Compound	Symmetry	Theory	Remark	Highest optical phonon frequency at Γ [cm^-1]
AlGa3Eu	#107	SevenNet-0 (machine-learned potential)	without LO-TO splitting	285